DFT results

DFT (r2SCAN) gives Ag3AsS4 (space group Pmn21) (+6.75% shear strain between [100] and [010]) (remark: doubtful: the cell may not be fully relaxed) an electron effective mass of 0.17 m₀.